First-principles data

formula & symmetry & system & functional & E$_{vac}$ − E$_{VBM}$ [eV] \\
\hline
In$_2$Al$_2$PSb$_3$(010) slab & Cm, #8 & 8.7 Å film & BEEF-vdW & 5.16 \\
tetragonal YOCl(100) slab & - & 9.7 Å film & DFT-r2SCAN & 6.16 \\
Li$_3$As(0001) slab & P6$_3$/mmc, #194 & 7.8 Å film & DFT-r2SCAN & 3.08 \\
BaAlSiF(100) slab & P4/nmm, #129 & 12.6 Å film & DFT-HSE06 & 3.34 \\
CsTiO$_6$I(11$\bar{2}$0) slab & P312, #149 & 10.4 Å film & vdW-DF2 & 7.79 \\
In$_2$Ga$_2$STe$_3$(11$\bar{2}$0) slab & R3m, #160 & 6.2 Å film & DFT-HSE06 & 4.91 \\
Pd$_2$Te$_2$SeS(100) slab & P2$_1$, #4 & 6.1 Å film & BEEF-vdW & 5.20 \\
Pb$_2$CdSeTe$_2$(110) slab & C2/m, #12 & 8.3 Å film & DFT-r2SCAN & 4.95 \\
SrMoF6 & Fm-3m & (110) surface, 9.2 Å film & DFT-r2SCAN & 4.81 \\
Ca$_2$ZrO$_4$(010) slab & Pbam, #55 & 14.7 Å film & r2SCAN+D3(BJ)-ATM & 5.10 \\
Pb$_4$CdS$_3$Se$_2$(11$\bar{2}$0) slab & R3m, #160 & 4.2 Å film & DFT-PBEsol & 4.94 \\
Ba$_2$SbSnP(010) slab & P2$_1$/m, #11 & 4.6 Å film & DFT-PBEsol & 3.59 \\
Li$_4$UO$_5$(110) slab & I4/m, #87 & 9.5 Å film & sX-LDA & 6.75 \\
GaAlP$_2$(100) slab & C2/m, #12 & 6.4 Å film & TASK & 5.85 \\
AgZn2GaS4 & I-42m & (100) surface, 5.5 Å film & HISS & 7.10 \\
Mg$_6$S$_5$Se(010) slab & C2/m, #12 & 5.5 Å film & WC & 4.64 \\
InAlS$_3$ & Cmc2$_1$, #36 & two-dimensional structure, 3 layers & r2SCAN+D3(BJ) & 7.13 \\
Pb$_6$Se$_5$Te(010) slab & C2/m, #12 & 13.1 Å film & DFT-PBEsol & 4.67 \\
K$_2$CdCl$_4$(100) slab & C2/m, #12 & 11.5 Å film & optB88-vdW & 6.40 \\
Ag$_2$GeTe$_3$(010) slab & Cmc2$_1$, #36 & 7.6 Å film & PBEsol+D3(BJ) & 5.15 \\
CsRbO(11$\bar{2}$0) slab & R3m, #160 & 8.2 Å film & DFT-HSE06 & 2.50 \\
In$_2$Al$_3$P$_3$As$_2$(100) slab & Imm2, #44 & 8.1 Å film & DFT-PBEsol & 5.36 \\
CuIn$_2$PSe$_2$(100) slab & I$\bar{4}$m2, #119 & 10.3 Å film & DFT-HSE06 & 4.88 \\
MnBiSe$_2$Br & - & slab cut parallel to the (001) plane, about 13 Å thick, with Sb for the outermost Bi & DFT-r2SCAN & 4.75 \\
RbInPo(001) slab & Cmcm, #63 & 8.3 Å film & DFT-PBEsol & 3.58 \\
Tl2Cu2HfS4 & C2/m & (010) surface, 5.6 Å film & DFT (LDA) & 4.73 \\
MgCdTe$_2$(010) slab & C2/m, #12 & 8.4 Å film & DFT-PBEsol & 4.78 \\
MoBiF$_6$(10$\bar{1}$0) slab & R$\bar{3}$, #148 & 4.9 Å film & DFT-r2SCAN & 5.38 \\
MgMnF$_4$(010) slab & C2/c, #15 & 10.8 Å film & HISS & 8.54 \\
HgZn$_2$Te$_3$(010) slab & Cc, #9 & 6.6 Å film & DFT-PBEsol & 5.11 \\
Pd$_2$SeS$_3$(100) slab & P2$_1$, #4 & 11.5 Å film & DFT-r2SCAN & 4.98 \\
YTaN$_2$O(110) slab & Pnma, #62 & 9.2 Å film & DFT-r2SCAN & 5.49 \\